PET-OMAD-S+D3(BJ) (machine-learned potential) predicts that tetragonal PbZrBa2O6 [P4/mmm] (+1.5% uniaxial strain parallel to [001]) has an average volume per atom of 15 Å^3/atom. DFT (PBEsol) predicts that cubic ZnAg [Fd-3m] (in the AgCd lattice) has a density of states within about 0.2 eV of the Fermi energy of 0.281 states/eV per atom and an avg. Fermi velocity vF of 13.08 10⁵ m/s. DFT (PBE) predicts that KLiHI [P4mm] (+1.5% biaxial strain in the (100) plane) has an average volume per atom of 29 Å^3/atom. r²SCANh gives tetragonal NiPtHf2Ge2 [P-4m2] a theoretical energy gap of 0.7 eV.